DFT results

Crystal & System & Method & Remark & Result \\
\hline
wurtzite GaN doped with 25% La on the cation sites & σ = 0, monodomain, single SQS configuration, Ga$_{36}$La$_{12}$N$_{48}$ & LDA & not checked against measurements & elastic constant C11 221 GPa; elastic constant C12 114 GPa; elastic constant C13 105 GPa; elastic constant C33 245 GPa; elastic constant C44 52 GPa \\
Pca2₁ ZrO$_2$ with 6.25% Ge on the cation sites & coherently strained (001) film, -3% biaxial, disorder represented by one Zr$_{30}$Ge$_2$O$_{64}$ quasirandom cell, single ferroelectric domain, 1-axis long, 3-axis parallel to the fluorite-referenced polarization & GGA-PBEsol & not checked against measurements & elastic constant C11 423 GPa; elastic constant C22 369 GPa; elastic constant C33 408 GPa; elastic constant C23 154 GPa; elastic constant C13 135 GPa; elastic constant C12 197 GPa \\
lutetium-doped Hf$_{0.5}$Zr$_{0.5}$O$_2$ in the polar Pca2_1 phase, Lu on 6.25% of cation sites with compensating V_O on 1.56% of O sites & zero stress, single Hf$_{15}$Zr$_{15}$Lu$_2$O$_{63}$ SQS, single domain, axis 1 ∥ long axis, axis 3 ∥ P (fluorite reference) & HSE & not checked against measurements & elastic constant C11 354 GPa; elastic constant C22 398 GPa; elastic constant C33 398 GPa; elastic constant C23 130 GPa; elastic constant C13 106 GPa; elastic constant C12 139 GPa \\
wurtzite GaN with 8.33% Zn and 8.33% Ti on the cation sublattice & single-domain (0001) epitaxial film, 0% biaxial strain, alloy modeled by one Ga$_{40}$Zn$_4$Ti$_4$N$_{48}$ SQS & GGA-PBEsol & not checked against measurements & elastic constant C11 320 GPa; elastic constant C12 131 GPa; elastic constant C13 101 GPa; elastic constant C33 338 GPa; elastic constant C44 82 GPa \\